BN, primary N recoil, hexagonal BN structure, bonded to 3 B, 192-atom cell at 0 K, at r2SCAN+rVV10's lattice, kicked about 3° off [-1010], 3° from pointing at a bonded neighbour, on a line that passes 0.1 Å from the B atom 1.4 Å ahead
functional: r2SCAN molecular dynamics
remark: not checked against measurements; from the kinematics of one head-on collision with a free atom
minimum incident H ion energy to transfer the threshold displacement energy (any surviving defect): 339 eV
minimum incident He ion energy to transfer the threshold displacement energy (any surviving defect): 123 eV
minimum incident B ion energy to transfer the threshold displacement energy (any surviving defect): 86.2 eV
minimum incident F ion energy to transfer the threshold displacement energy (any surviving defect): 86.8 eV
minimum incident Ar ion energy to transfer the threshold displacement energy (any surviving defect): 110 eV
minimum incident As ion energy to transfer the threshold displacement energy (any surviving defect): 160 eV

Re (space group P63/mmc), Li_Re at the (0001) I2 stacking fault
functional: RPBE on r2SCAN geometries
remark: not checked against measurements
E_seg at the site nearest the fault plane, negative for binding: -0.026 eV
minimum segregation energy among sites near the fault, negative if attractive: -0.067 eV

Ti2AlN (space group P63/mmc), interstitial Mn diffusion
functional: optB86b-vdW on r2SCAN geometries
magnetic moment of Mn at the transition state: 2.15 μ_B

wurtzite ZnO (space group P63mc), Si on O's site
functional: DD-RSH-CAM
r_min(Si–O), charge state q = +6: 1.62 Å
distance of the Si atom from the lattice site, charge +6: 2.66 Å
distance of the Si atom from the lattice site, charge +4: 2.74 Å
distance of the Si atom from the lattice site, charge +2: 2.90 Å

β-Si3N4(0001) surface terminated with 6.0 NH2 and 6.0 NH per nm², band of the bend of NH bonded to two B and Si (mixed with the bend of NH bonded to two Si; the lower in wavenumber of 2 such; one mode per cell) at the reacting site after the step N-H* + B2H6 → N-B2H5* + H2, lateral cell size 1.5 nm²
functional: r2SCAN+rVV10
remark: the product may have lower forms
contribution of the assigned motion to the band: 57 %

gas-phase dissociative electron attachment e⁻ + Sb(SMe)3 → Sb(SMe)2⁻ + SMe
functional: PBE0-D3(BJ)//ωB97X-D3(BJ)
remark: not checked against measurements
thermochemical threshold at 0 K: 0.71 eV

amorphous In-Zn-O with In:Zn = 2:1, O atom (bonded to 1 In and 3 Zn at 1.90 to 2.18 Å), defect-free quenched configuration #4
functional: r²SCAN
remark: such values missed their lab check; a learned potential made the glass
nuclear quadrupole coupling constant C_Q of ¹⁷O: 1.79 MHz
quadrupolar asymmetry parameter ηQ: 0.51

dissociation of adsorbed BH2OC(CH3)(CHC(CH3)(O)) into acac* and BH2* on Ru(10-15), acac: acetylacetonate
functional: rev-vdW-DF2
remark: this method missed its lab check; a lower, chelated state may have been missed
reaction barrier measured from the adsorbed reactant: 0.72 eV

aqueous [Ir(C2H8N2)(H2O)4]³⁺, octahedral, singlet, ligand bound by 2 amine N; ligand, in any protonation state: ethylenediamine
functional: B3LYP-D4/C-PCM with no outer waters
Ir–N_amine bond distance: 2.057 Å
min. Ir–water bond length: 2.068 Å
longest Ir–O(aqua) distance: 2.118 Å

a bilayer of GaSe-type GaInTe2 (Te-In-Ga-Te from the bottom) on GaSe-type GaInTe2 (Te-Ga-In-Te from the bottom) sliding from AbbA BccB to AbbA CaaC stacking, sites lettered from the bottom, anions in capitals
functional: LDA
remark: not checked against measurements
lattice parameter fixed to that of the isolated monolayer: 4.118 Å
change in the electrostatic potential step (top vacuum minus bottom vacuum): 86.7 mV
magnitude of ΔP_2D/2 on switching (out-of-plane dipole per unit area): 0.384 pC/m
interlayer sliding barrier: 23.83 meV per unit cell
sliding barrier per area ΔE/A: 1.622 meV/Å²
maximum shear stress along the interlayer sliding path: 352 MPa

Ti (space group P63/mmc), Ga on Ti's site at the top of the slip by 1/3[-12-10] on (10-10)
functional: PBEsol on r2SCAN geometries
remark: not checked against measurements
E_seg at the site nearest the fault plane, negative for binding: 0.314 eV
minimum segregation energy among sites near the fault, negative if attractive: -0.105 eV

hydroxylated monoclinic HfO2(-111), with 2.3 terminal OH and 2.3 bridging OH per nm², C atom (in C2CoNO3; bonded to O and Co; one of 2 alike) of the adsorbed product of the step Co(CO)3(NO) → Co(CO)2(NO)* + CO, coverage 0.76 per nm²
functional: HSE06 ΔSCF on r2SCAN+rVV10 geometries
remark: not checked against measurements; the product may have lower forms; less sure, as electrons probably drifted into a level that the hole pulls down
C 1s binding energy shift relative to C bonded to O and Co in gas-phase Co(CO)3(NO): -1.73 eV